First-principles data

At the HSE level, orthorhombic Ti₄MgCaO₁₀ [Amm2, No. 38] (ε_[001] = +1%, uniaxial) (remark: doubtful) shows an electron effective mass of 1.28 m_0.